DFT results

| Compound | Symmetry | Case | Method | Result |
|---|---|---|---|---|
| FrAgCu2S2 | C2/c | C2/c order | r2SCAN meta-GGA | total energy minus that of the C2/m configuration in which 67% of pairs are unlike 1.473 meV/atom |
| KBa2O6Br | #148 | - | HSE06+BSE | binding energy of the lowest Q = 0 exciton 1.657 eV |